With HSE06, we obtain for a vacancy on the C sublattice next to an O-on-C substitution in 3C-CSi (F-43m, No. 216) (3C polytype, charge +1, spin 1/2, about Cs symmetry, nucleus: C with 4 Si at 1.87 to 1.90 Å, 1.87 Å from the atom with the most spin, mean of 2 alike) an isotropic ¹³C hyperfine coupling a of 26.2 MHz, an axial ¹³C hyperfine coupling b (A∥ = a + 2b) of 5.68 MHz, a net spin on the atom (in its Voronoi cell) of 0.057 electrons, a net s spin on the atom (in its PAW sphere) of 0.004 electrons and a net p spin on the atom (in its PAW sphere) of 0.029 electrons.